We ran RPBE on r²SCAN+rVV10 geometries on a short-circuited Ru(0001)/Hf0.5Zr0.5O2(111)/Ru(0001) capacitor with a polar Pca2_1 film (6 cation planes thick, ordered alloy, hcp Ru strained to fit the film, abrupt single-domain model, polarization relative to cubic fluorite, W replacing the metal in the top electrode's first plane, P pointing away from the top interface) (remark: not checked against measurements) and found that its through-thickness electric field in the film (positive along P, negative against it) is 3.0 MV/cm. When a shorted capacitor of polar (Pca21) HfO2 (001) between W(110) electrodes (8 cation planes thick, bcc W strained to fit the film, abrupt single-domain model, polarization counted from cubic fluorite, with 1/2 N added for each outermost cation at its top interface, polarized away from the top interface) is calculated with LDA on r²SCAN+rVV10 geometries (remark: not checked against measurements), the through-thickness electric field in the film (positive along P, negative against it) is 2.1 MV/cm. We ran RPBE on r²SCAN+rVV10 geometries on a shorted FeCAP made of (001)-oriented Pca21 Hf0.5Zr0.5O2 and (111)-oriented, titanium-terminated TiN electrodes (8 cation planes thick, ordered alloy, rock-salt TiN strained to fit the film, abrupt single-domain model, polarization counted from cubic fluorite, with 1/2 O removed and 1/2 F added for each outermost cation at its top interface, polarized toward the top interface) (remark: not checked against measurements) and found that its through-thickness electric field in the film (positive along P, negative against it) is -0.6 MV/cm. We ran LDA on r²SCAN+rVV10 geometries on a short-circuited Cu(111)/Hf0.5Zr0.5O2(001)/Cu(111) capacitor with a polar Pca2_1 film (tFE = 8 cation layers, ordered alloy, Cu (FCC) strained to match the FE, single domain, abrupt metal/FE interfaces, P = 0 for cubic fluorite) (remark: not checked against measurements) and found that its through-thickness electric field in the film (positive along P, negative against it) is 4.6 MV/cm. We ran RPBE on r²SCAN+rVV10 geometries on a hexagonal wurtzite GaN(0001) slab between the V-terminated (111) surfaces of two VN electrodes shorted together (thickness 8 cation planes, NaCl-type VN strained to the film, monodomain) (remark: not checked against measurements; an interface reacted; carriers spilled into the film in r2SCAN+rVV10, so barriers and fields reflect a pinned band edge, not the interface) and found that its through-thickness electric field in the film (positive along P, negative against it) is 11.2 MV/cm. We ran r²SCAN+rVV10 on a shorted capacitor of wurtzite Al0.86B0.14N (0001) between Ti-ended TiN(111) electrodes (8 cation planes thick, ordered alloy with zigzag chains of the rarer cation, rock-salt TiN strained to fit the film, single domain) (remark: not checked against measurements; an interface reacted) and found that its through-thickness electric field in the film (positive along P, negative against it) is 2.9 MV/cm. When a hexagonal wurtzite Al0.67Sc0.33N(0001) slab between the Ti-terminated (111) surfaces of two TiN electrodes shorted together (8 cation planes, ordered alloy, zigzag minority-cation chains, rock-salt TiN matched to film, abrupt, single domain, W-for-metal swap in the first electrode plane at the top interface, polarized toward the top interface) is calculated with RPBE on r²SCAN+rVV10 geometries (remark: not checked against measurements; the electrode is strained by up to 5.6%; an electrode reconstructed), the through-thickness electric field in the film (positive along P, negative against it) is 4.0 MV/cm. We ran LDA on r²SCAN+rVV10 geometries on a shorted capacitor of polar (Pca21) Hf0.5Zr0.5O2 (111) between Rh(111) electrodes (6 cation planes thick, ordered alloy, fcc Rh strained to fit the film, abrupt single-domain model, polarization counted from cubic fluorite, with 1/2 N added for each outermost cation at its top interface, polarized away from the top interface) (remark: not checked against measurements) and found that its through-thickness electric field in the film (positive along P, negative against it) is -3.0 MV/cm.